Within ωB97M-V//ωB97X-D3(BJ), the gas-phase abstraction Ni(acac)2 + NH₂ → Ni(CH₃C(O)CHC(CH₂)O)(acac) + NH₃ (acac: acetylacetonate) (remark: this method missed its lab check on activation energies; a ground state's spin is unsure) is found to have an activation enthalpy at 298 K (from separated reactants, quartet path) of 26.3 kJ/mol. the protonolysis reaction BBr₂Cl(g) + HCl(g) → BBrCl₂(g) + HBr(g) was studied in CCSD(T)//ωB97X-D3(BJ) (remark: the same calculation in ωB97M-V missed its lab check on activation energies; its basis overbinds saddles with such heavy atoms, so the barrier is probably too low), where its activation enthalpy at 298 K (from separated reactants, singlet path) equals 88.7 kJ/mol.